DFT results

IrCo2Al [Immm] was studied in PET-OMat-S (machine-learned potential), where its softest optical mode frequency at q = 0 (negative if unstable) equals 46.14 cm-1.
PtCu$_{4}$ [R$\bar{3}$m, No. 166] was studied in PBEsol, where its softest optical mode frequency at q = 0 (negative if unstable) equals 59.10 cm-1.